face-centered cubic Au, (111) facet, film thickness 9.5 Å by DFT-r2SCAN => density of states within about 0.2 eV of the Fermi level 0.295 states/eV per atom
GeSb₂SeTe₃, 2D sheet by DFT (LDA) (remark: doubtful) => ionization potential 4.6 eV